DFT results

hexagonal close-packed Ti; DFT (LDA); density of states within about 0.2 eV of the Fermi energy: 1.134 states/eV per atom
Li4PdCdPb2 (space group No. 160); LAK; density of states within about 0.2 eV of the Fermi energy: 0.273 states/eV per atom
In (space group No. 225); DFT-PBEsol; density of states within about 0.2 eV of the Fermi energy: 0.451 states/eV per atom; mean Fermi velocity ⟨v_F⟩: 14.57 10⁵ m/s; single-crystal elastic constant C11: 44.84 GPa; single-crystal elastic constant C12: 46.23 GPa; single-crystal elastic constant C44: 10.64 GPa
Hg3S2Te (space group No. 139); DFT (LDA); density of states within about 0.2 eV of the Fermi energy: 0.407 states/eV per atom; arithmetic mean of the Voigt and Reuss shear moduli: 24.62 GPa; aggregate Young's modulus Y (VRH): 66.75 GPa; single-crystal elastic constant C11: 107.4 GPa; single-crystal elastic constant C12: 65.63 GPa; single-crystal elastic constant C13: 51.95 GPa